the aqueous cleavage of the Si-N bond of Si(OH)F2-NHSiH3 (a cluster model of silicon nitride) by F⁻, 3 further explicit waters, etchant at 1 mol/L, associative path by DLPNO-CCSD(T)/CBS//B3LYP-D4 plus ωB97M-V/SMD solvation (remark: this method missed its lab check) → Gibbs energy of the third intermediate relative to the separated reactants (adduct, 25 °C) -3.6 kJ/mol, Gibbs energy of the fourth transition state relative to the separated reactants (Si-N breaks, 25 °C) 6.5 kJ/mol, Gibbs energy of the product complex relative to the separated reactants (25 °C) -31.4 kJ/mol
gaseous In(O2CH)⁺, doublet, cation of: (formato)indium by ωB97X-D3(BJ) → Hirshfeld charge on the In atom 1.04 e, Hirshfeld charge on the formato ligand -0.04 e, Hirshfeld spin population on the In atom 0.71, Hirshfeld spin population on the formato ligand 0.29